First-principles data

According to PBEsol+DMFT at 600 K with a fixed double counting, GaMn6LuGe5 (P-6m2) (double counting: fixed, kelvin: 600) has a proportion of states on the magnetic ions at the poorer edge of the DMFT band gap, defined as 0 if the gap is absent or set by a broad band of 0.0 %.

According to r²SCAN+D4, YTeI (C2/m) (gap: HSE06, wavelength: 589, thickness: 500) has a calculated Kane energy at the minimum direct band gap of 0.04 eV.